First-principles data

| Compound | Symmetry | Case | Method | Average volume per atom [Å^3/atom] |
|---|---|---|---|---|
| Ga2BP3 | Cmc21 | +1.5% uniaxial strain along [010] | DFT (PBEsol) | 17 |
| Mg2CdZnTe4 | No. 25 | - | r2SCAN+D3(BJ)-ATM | 32 |